Crystal  Space group  Theory  Birefringence  Refractive index  experiment
SnV4O12  #2  r2SCAN, of the electrons alone, at long wavelengths  0.270  2.058  -
Ca3MoO6  #14  r2SCANh, of the electrons alone, at long wavelengths  0.042  2.039  -
Ba5In4Sb6  #59  r2SCAN, of the electrons alone, at long wavelengths  0.147  3.498  -
BaMg2Al2N4  #8  r2SCANh, of the electrons alone, at long wavelengths  0.064  2.226  -
m-ZrO2  -  PBE0, of the electrons alone, at long wavelengths  0.082  2.120  size of the birefringence 0.07 (baddeleyite, greatest minus least index), refractive index 2.2 (baddeleyite, at 589 nm)
Cu2ZnSiTeSe3  #8  r2SCANh, of the electrons alone, at long wavelengths  0.108  2.821  -
pseudowollastonite-type SrSiO3  -  r2SCANh, of the electrons alone, at long wavelengths  0.034  1.604  refractive index 1.599 (at 589 nm, in the basal plane)
RbO3  #14  HSE06, on the structure from r2SCAN, of the electrons alone, at long wavelengths  0.242  1.526  -